Calculated properties

SiO₂(0001) (α-quartz, 9.7 geminal silanols/nm²), C atom (in C12H33HfN4; bonded to 3 H and C; C-C 1.53 Å; one of 3 alike) of reacted Hf(NEtMe)4 (turned into C12H33HfN4 (with H from the slab, on O)), coverage 0.70 per nm² / r²SCAN ΔSCF on r²SCAN+rVV10 geometries (remark: not checked against measurements; other products may be lower) / core-level C 1s binding-energy shift (relative to C bonded to 3 H and C in gaseous Hf(NEtMe)4) -0.10 eV
am-HfO₂ with a surface OH concentration of 6.7 per nm², C atom (bonded to 3 H and N; one of 8 alike) of intact adsorbed Mo(NMe2)4, coverage 0.84 per nm² / HSE06 ΔSCF on r²SCAN+rVV10 geometries (remark: not checked against measurements; one small patch, and a learned potential made the glass; a lower magnetic state wasn't used; at best metastable, as a reacted form is lower) / core-level C 1s binding-energy shift (relative to C bonded to 3 H and N in gaseous Mo(NMe2)4) -0.64 eV